First-principles data

Q: What does HSE give for C on N's site next to C on Si's site in β-Si3N4 (P63/m) (in its lowest form at each charge) (remark: not checked against measurements)?
A: The relaxation volume ΔV_rel of the -1 charge state, Fermi energy at the valence band edge is -1.5 Å³, the charge-state -1 relaxation volume, Fermi level pinned to the conduction band edge is -3.7 Å³, the dΔE_f/dε for (001) in-plane biaxial strain (positive in tension), q = -1, ε_F = 0 at the VBM is -78 meV/%, the strain sensitivity of the defect formation energy under [100] uniaxial tensile stress, signed minimum over orientations (q = -1, Fermi level at VBM) is -75 meV/% and the strain coefficient of the formation energy (tension positive) for uniaxial loading along [100] with free lateral relaxation, most positive over orientations, charge -1, Fermi level at E_V is 45 meV/%.

Task: estimate the HSE result for Ba/Ta co-substituted Pca2₁ HfO2 (Ba on 3.12% of cation sites, Ta on 6.25% of cation sites) (stress-free, one quasi-random Hf29Ta2BaO64 cell).
Answer: ε_r^S (static, mean) 22.7, ε_11^S (static, a = long axis) 19.9, b-axis static k value at fixed strain 25.2 and static dielectric constant along the polar c axis at fixed strain 22.9

Q: What does r²SCAN give for an O atom (bonded to 4 In; 2.80 Å from the defect) at an O vacancy holding two H (charge +2; as one H on metal and a hydroxyl; the missing O was bonded to 2 In and 2 Zn; nearest metals Zn at 1.9 Å, In at 2.1 Å, Zn at 2.6 Å, In at 3.0 Å and In at 3.6 Å) in a-In-Zn-O (cation ratio In:Zn = 1:1) (remark: such values missed their lab check; a learned potential made the glass)?
A: The C_Q(¹⁷O) is 1.70 MHz and the EFG asymmetry parameter η is 0.23.

Q: What does rev-vdW-DF2 give for O_ad on the Hf/N-terminated (100) facet of HfN?
A: The minimum bond length from adsorbed-species oxygen to surface hafnium is 1.80 Å.